We ran DFT (PBE) on orthorhombic mercuric oxide (remark: doubtful) and found that its mean electron effective mass is 1.30 m_e.
We ran r2SCAN meta-GGA on GaInSb₂ in P3m1 and found that its lowest optical phonon at the zone centre (negative if imaginary) is 34.70 cm⁻¹.